Simulation summary

With r²SCAN+rVV10, we obtain for Si₀.₆₃Ge₀.₂₅Zr₀.₁₂O₂ glass (remark: a learned potential made the glass; the cells have voids) a density d of 2.91 g/cm^3.
Calculations on As₂₆Ge₁₅Te₅₉ glass with a learned potential yield a volumetric mass density of 5.241 g/cm^3, an atom density of 29.871 atoms/nm³ and a ⟨CN⟩ of 2.667.
With r²SCAN+rVV10, we obtain for amorphous Si35Ge31Se34 (remark: a learned potential made the glass) a density d of 3.99 g/cm^3.
Calculations on non-crystalline P₂₂Ta₆Ti₁₈W₅₄ with r2SCAN meta-GGA (remark: a learned potential made the glass) yield a volumetric mass density of 13.339 g/cm^3, a CN_avg of 12.007, a bond length averaged over all bonds of 2.817 angstrom and a per-atom formation energy of -0.135 eV per atom.
Calculations on Ge₃₁S₅₈Sb₁₁ glass with r²SCAN+rVV10 (remark: a learned potential made the glass) yield a volumetric mass density of 3.477 g/cm^3, a Young modulus of 24.087 GPa, a CN_avg of 2.727, a bond length averaged over all bonds of 2.333 angstrom and a per-atom formation energy of -0.225 eV per atom.
Calculations on amorphous Si79Zr16Al5 oxynitride with 46% N with r²SCAN+rVV10 (remark: a learned potential made the glass) yield a density d of 3.22 g/cm^3.
With r2SCAN meta-GGA, we obtain for non-crystalline Ca₂₀Mg₈Ta₃₀Zr₄₂ (remark: a learned potential made the glass) a volumetric mass density of 6.784 g/cm^3, a CN_avg of 12.093, a bond length averaged over all bonds of 3.249 angstrom and a per-atom formation energy of 0.276 eV per atom.
Calculations on As₂₂Se₇₈ glass with r²SCAN+rVV10 (remark: a learned potential made the glass) yield a volumetric mass density of 4.290 g/cm^3, a Young modulus of 12.529 GPa, a CN_avg of 2.217, a bond length averaged over all bonds of 2.399 angstrom and a per-atom formation energy of 0.022 eV per atom.